DFT results

Within RS-DDH, a Zr-on-In substitution (site 2 of 2) in monoclinic InVO$_4$ [No. 12] (1 in 4) is found to have a theoretical largest gap near E$_F$ of 3.059 eV, a theoretical highest occupied to lowest unoccupied eigenvalue gap of 0.834 eV, a total spin moment m$_s$ of the cell of 1 μ_B and a maximum local spin moment of 0.416 μ_B. Within r²SCAN, a Cu-on-Zn substitution in RbZnInAs$_2$ [No. 12] (1 in 6) (remark: doubtful) is found to have a substitution energy of 0.8 eV. Within HISS, the (110) surface of CsPSSe2 [Immm] (22.7 Å film) is found to have a valence band maximum below the vacuum level of 5.8 eV. A (001) film of Pd4Au5 (about 12 Å thick ({100} on the underlying cubic axes)) was studied in GGA-PBEsol, where its work function φ equals 5.3 eV. A Bi-on-As substitution in Li$_4$SrAs$_2$ [No. 166] (1 in 14) was studied in BLYP+D3, where its theoretical largest gap near E$_F$ equals 1.025 eV and its theoretical highest occupied to lowest unoccupied eigenvalue gap equals 1.025 eV. A neutral vacant As site (next to 3 Al and 1 In) in In$_4$Al$_3$P$_4$As$_3$ [No. 1] (28-atom cell) was studied in GGA-PBEsol (remark: doubtful: the moment doesn't fit the electron count, so bands are partly filled on this k-mesh), where its total spin moment m$_s$ of the cell equals 0.867 μ_B and its maximum local spin moment equals 0.073 μ_B. Within HSE, a neutral vacant Na site (16-fold site) in Na$_2$AuSn$_3$ [No. 194] (24-atom cell) is found to have a theoretical highest occupied to lowest unoccupied eigenvalue gap of 0.000 eV. Within SevenNet-l3i5 (machine-learned potential), the RhCoZnAl (110) surface [No. 216] (8.2 Å film) is found to have a surface energy σ of 1.7 J/m2.